Crystal  Symmetry  Case  Theory  Remark  Result
the gas-phase reaction Bi(NEtMe)3 + NH3 → Bi(NH2)(NEtMe)2 + HNEtMe  -  -  PBE0-D3(BJ)  -  magnitude of the transition state's imaginary frequency 950 cm-1; N-H distance in the transition state (breaking bond) 1.392 Å; Bi-N distance in the transition state (breaking bond) 2.326 Å; N-H distance in the transition state (forming bond) 1.200 Å; Bi-N distance in the transition state (forming bond) 2.558 Å
gaseous InCp  -  name: (cyclopentadienyl)indium  ωB97M-V//ωB97X-D3(BJ)  -  C 2p share of the orbital emptied by vertical ionization 91 %; In 5p share of the orbital emptied by vertical ionization 6 %; root-mean-square radius of the orbital emptied by vertical ionization 1.8 Å
beta-Ga<sub>2</sub>O<sub>3</sub> (C2/m) containing 3.2×10²¹ titanium atoms per cubic centimeter in place of 8.33% of its gallium atoms  -  dopants: neutral and periodic, site neighbors: 6 O, lattice: undoped r2SCAN, SOC: off  LAK on r2SCAN geometries  not checked against measurements; the conduction band edge is ill-defined  shift on doping of the lowest level into which the conduction band edge splits (majority spin) 0.078 eV; spectral weight of the lowest level into which the conduction band edge splits (majority spin) 24 %; shift on doping of the second-lowest level into which the conduction band edge splits (majority spin) 0.294 eV; spectral weight of the second-lowest level into which the conduction band edge splits (majority spin) 69 %
NiAl (CsCl structure) Σ3 (112)[1-10] STGB containing Ru substituted for Al  -  2.49 solutes per nm² of boundary  r2SCAN  a lower, rearranged form isn't counted; the solute changed the boundary's structure  shortest Ru-Al distance 2.43 Å; shortest Ru-Ni distance 2.56 Å; Bader charge of the Ru solute -1.50 e; expansion normal to the boundary, relative to the clean one 0.00 Å
pristine platinum (111) surface  -  one impact of a neutral 6.8 eV Xe atom, 45° off normal, 0 K slab, initial line of flight 0.94 and 1.90 Å from two Pt atoms of the top layer, depth z positive into the slab from the outermost host atom  r2SCAN molecular dynamics  one trajectory, not a mean  distance from the projectile to its nearest atom (at 1.3 fs) 4.46 Å; distance from the projectile to its nearest atom (at 24 fs) 3.83 Å; distance from the projectile to its nearest atom (at 44.4 fs) 3.29 Å; distance from the projectile to its nearest atom (at 64.8 fs) 2.80 Å; distance from the projectile to its nearest atom (at 85.7 fs) 2.42 Å; distance from the projectile to its nearest atom (at 103.9 fs) 2.31 Å
LaPd2Si2  I4/mmm  -  RPBE + Boltzmann transport  the same calculation in r2SCAN missed its lab check  phonon-limited resistivity at 295 K (along a) 27.0 μΩ cm; phonon-limited resistivity at 295 K (along c) 11.2 μΩ cm; phonon-limited resistivity at 295 K (averaged over directions) 18.3 μΩ cm
O/NiSi<sub>2</sub>(111) adlayer system with atomic O on the Si termination  -  surface cell area 1.15 nm²  optB88-vdW//rev-vdW-DF2  not checked against measurements; the surface itself rearranges; at best metastable in rev-vdW-DF2; may be far too high, as forms that rebuild the surface were set aside  mean formation energy per adsorbate (11.3 per nm², against O2(g)) -3.18 eV; mean formation energy per adsorbate (13.0 per nm², against O2(g)) -2.73 eV
a-InGaZnO (In:Ga:Zn = 2:1:1)  -  In atom (with a share of the trapped electrons; neighbours O at 2.16, 2.27, 2.35 and 2.45 Å; nearest metal In at 2.91 Å; 2.9 Å from the defect) at interstitial H (charge -1; as a hydroxyl; nearest metals Zn at 2.4 Å, Ga at 2.9 Å, In at 2.9 Å, In at 2.9 Å and In at 3.0 Å)  r2SCAN  such values missed their lab check, which had only other elements; a learned potential made the glass; it may ionize in a larger cell; metals trap two of the electrons, and in HSE06 such forms are almost never as stable as charge +1  quadrupole coupling C_Q of ¹¹⁵In -296 MHz; field-gradient asymmetry η 0.34
polar orthorhombic (Pca21) Hf0.5Zr0.5O2  -  clamped to the polar phase's (111) plane at +2% biaxial strain, in its own lowest orientation, one quasi-random Hf16Zr16O64 cell  PBEsol  not checked against measurements  shortest edge of the pseudocubic cell 5.076 Å; middle edge of the pseudocubic cell 5.088 Å; longest edge of the pseudocubic cell 5.290 Å
Ti(NH)F<sub>4</sub>* → Ti(HF)NF<sub>3</sub>* on N/Ti-terminated TiN(100)  -  -  rev-vdW-DF2  this method missed its lab check  activation barrier from the adsorbed reactant 1.85 eV
Cl⁻ production by DEA to gas-phase TiFCl<sub>2</sub> with TiFCl as the neutral fragment  -  -  ωB97M-V//ωB97X-D3(BJ)  not checked against measurements  thermochemical threshold energy at 0 K 1.02 eV
amorphous SiO<sub>2</sub> with 4.1 OH groups/nm²  -  surface O atom (bonded to Si, and to Si of the adsorbate; 0.4 Å below the adsorbate-free surface's top heavy atom) beside the adsorbed product of the step O-SiMe2(NMe2)* + H2O → O-SiMe2(OH)* + HNMe2 (earlier: SiMe2(NMe2)2 binds at O-H and loses NMe2 as HNMe2), coverage = 0.69/nm2  HSE06 ΔSCF on r2SCAN+rVV10 geometries  its lab check passed, but had no case like this; one small patch, and a learned potential made the glass; the surface is metastable, as it has a lower form; the product may have lower forms  core-level O 1s binding energy (from the vacuum level of the adsorbate-free surface, calibrated to one measured line) 537.76 eV; core-level O 1s binding-energy shift (relative to the substrate's own line) -0.41 eV